Simulation summary

When a two-dimensional crystal of InAlGaSe2S is calculated with PET-OMat-S (machine-learned potential), the enthalpy of mixing from the two-dimensional end members InGa2Se2S and InAl2Se2S of the same structure type is -10.67 meV per atom.